Q: What does RPBE ΔSCF on r2SCAN+rVV10 geometries give for a surface W atom (bonded to H and 10 W, and to Si of the adsorbate; 0.1 Å above the adsorbate-free surface's top heavy atom; one of 3 alike) beside reacted SiH4 (split into SiH3 (on W) and H (on W)) on clean (110) surface of tungsten (coverage 0.88 per nm²) (remark: its lab check passed, but had no case like this; other products may be lower)?
A: The W 4f7/2 core-level binding energy relative to E_F (calibrated against one experimental peak) is 31.13 eV and the ΔBE(W 4f7/2) vs. the substrate peak is -0.26 eV.